First-principles data

crystal & space group & functional & mean distance from the Sb site to its 3 nearest neighbours [Å] \\
\hline
Fr2Ga2Sb2O & C2/m & HSE & 2.752 \\